Computed values

- gaseous FeS⁺, sextet, cation of: iron monosulfide: ωB97X-D3(BJ) (remark: a ground state's spin is unsure) zero-point vibrational energy (ZPVE) 0.030 eV, harmonic wavenumber (ωe) 488 cm⁻¹
- gaseous Mg(SH)2, name: bis(sulfanyl)magnesium: ωB97X-D3(BJ) zero-point vibrational energy (ZPVE) 0.479 eV, lowest harmonic vibrational frequency 96 cm⁻¹, harmonic wavenumber of the highest-frequency mode 2738 cm⁻¹
- gaseous Mo(PF3)⁺, sextet, cation of: (trifluorophosphine)molybdenum: ωB97X-D3(BJ) zero-point vibrational energy (ZPVE) 0.284 eV, lowest harmonic vibrational frequency 130 cm⁻¹, harmonic wavenumber of the highest-frequency mode 990 cm⁻¹
- gaseous ZrCl3(OEt)⁺, doublet, cation of: trichloro(ethoxo)zirconium: ωB97X-D3(BJ) zero-point vibrational energy (ZPVE) 1.902 eV
- gaseous Rh(Me-amd), name: (N,N'-dimethylacetamidinato)rhodium: ωB97X-D3(BJ) (remark: a ground state's spin is unsure) zero-point vibrational energy (ZPVE) 3.557 eV
- gaseous ReCl2⁻, quintet, anion of: rhenium dichloride: ωB97X-D3(BJ) zero-point vibrational energy (ZPVE) 0.052 eV
- gaseous Ru(Me-amd)⁻, quintet, anion of: (N,N'-dimethylacetamidinato)ruthenium: ωB97X-D3(BJ) zero-point vibrational energy (ZPVE) 3.520 eV
- gaseous SOCl2⁻, doublet, anion of: thionyl chloride: ωB97X-D3(BJ) zero-point vibrational energy (ZPVE) 0.139 eV
- gaseous SeH(SH), name: hydrido(sulfanyl)selenium: ωB97X-D3(BJ) zero-point vibrational energy (ZPVE) 0.480 eV
- gaseous SiCl3(OAc)⁻, doublet, anion of: (acetato)trichlorosilane: ωB97X-D3(BJ) zero-point vibrational energy (ZPVE) 1.541 eV
- gaseous Rh(PF3)4⁺, singlet, cation of: tetrakis(trifluorophosphine)rhodium: ωB97X-D3(BJ) zero-point vibrational energy (ZPVE) 1.222 eV
- gaseous SiCl2(NH2)⁺, singlet, cation of: amidodichlorosilicon: ωB97X-D3(BJ) zero-point vibrational energy (ZPVE) 0.853 eV, lowest harmonic vibrational frequency 195 cm⁻¹, harmonic wavenumber of the highest-frequency mode 3656 cm⁻¹
- gaseous SnOI⁻, singlet, anion of: iodooxotin: ωB97X-D3(BJ) zero-point vibrational energy (ZPVE) 0.068 eV
- gaseous TaCl3Br2⁺, doublet, rearranged, cation of: dibromotrichlorotantalum: ωB97X-D3(BJ) zero-point vibrational energy (ZPVE) 0.163 eV, lowest harmonic vibrational frequency 6 cm⁻¹, harmonic wavenumber of the highest-frequency mode 472 cm⁻¹
- gaseous Ni(OH), name: hydroxonickel: ωB97X-D3(BJ) zero-point vibrational energy (ZPVE) 0.325 eV
- gaseous GaOCl, name: chlorooxogallium: ωB97X-D3(BJ) zero-point vibrational energy (ZPVE) 0.109 eV
- gaseous GeH2(PMe3)⁻, doublet, in loosely held pieces, anion of: dihydrido(trimethylphosphine)germanium: ωB97X-D3(BJ) (remark: the ion is at best metastable) zero-point vibrational energy (ZPVE) 3.395 eV
- gaseous PH2(iPr), name: isopropylphosphine: ωB97X-D3(BJ) zero-point vibrational energy (ZPVE) 3.063 eV
- gaseous Si(CF3)Cl⁺, doublet, cation of: chloro(trifluoromethyl)silicon: ωB97X-D3(BJ) zero-point vibrational energy (ZPVE) 0.426 eV, lowest harmonic vibrational frequency 32 cm⁻¹, harmonic wavenumber of the highest-frequency mode 1306 cm⁻¹
- gaseous HfCl2Br⁺, singlet, cation of: bromodichlorohafnium: ωB97X-D3(BJ) zero-point vibrational energy (ZPVE) 0.091 eV
- gaseous BHMe⁻, singlet, anion of: hydrido(methyl)boron: ωB97X-D3(BJ) zero-point vibrational energy (ZPVE) 1.163 eV, lowest harmonic vibrational frequency 120 cm⁻¹, harmonic wavenumber of the highest-frequency mode 3067 cm⁻¹
- gaseous LuH3⁺, doublet, rearranged, cation of: lutetium trihydride: ωB97X-D3(BJ) zero-point vibrational energy (ZPVE) 0.511 eV
- gaseous RhCp(CO)(PF3), name: carbonyl(cyclopentadienyl)(trifluorophosphine)rhodium: ωB97X-D3(BJ) zero-point vibrational energy (ZPVE) 2.848 eV
- gaseous Ta(OEt)2, name: diethoxotantalum: ωB97X-D3(BJ) (remark: a ground state's spin is unsure) zero-point vibrational energy (ZPVE) 3.849 eV
- gaseous Bi(NH2)3⁻, doublet, anion of: triamidobismuth: ωB97X-D3(BJ) (remark: the ion is at best metastable) zero-point vibrational energy (ZPVE) 1.999 eV
- gaseous InFCl⁺, singlet, cation of: chlorofluoroindium: ωB97X-D3(BJ) zero-point vibrational energy (ZPVE) 0.089 eV
- gaseous SiMeI⁺, doublet, cation of: iodo(methyl)silicon: ωB97X-D3(BJ) zero-point vibrational energy (ZPVE) 1.006 eV, lowest harmonic vibrational frequency 65 cm⁻¹, harmonic wavenumber of the highest-frequency mode 3180 cm⁻¹
- gaseous SiMe2Ph⁻, singlet, anion of: dimethyl(phenyl)silicon: ωB97X-D3(BJ) zero-point vibrational energy (ZPVE) 4.449 eV
- gaseous Mo(CO)2(NH3)⁺, quartet, cation of: amminedicarbonylmolybdenum: ωB97X-D3(BJ) (remark: a ground state's spin is unsure) zero-point vibrational energy (ZPVE) 1.493 eV
- gaseous Ge(OH)(acac), name: (acetylacetonato)(hydroxo)germanium: ωB97X-D3(BJ) zero-point vibrational energy (ZPVE) 3.454 eV
- gaseous TiCl3(SMe)⁻, doublet, anion of: trichloro(methanethiolato)titanium: ωB97X-D3(BJ) zero-point vibrational energy (ZPVE) 1.158 eV
- gaseous GaCl2(PH3)⁺, singlet, cation of: dichloro(phosphine)gallium: ωB97X-D3(BJ) zero-point vibrational energy (ZPVE) 0.830 eV, harmonic wavenumber of the highest-frequency mode 2567 cm⁻¹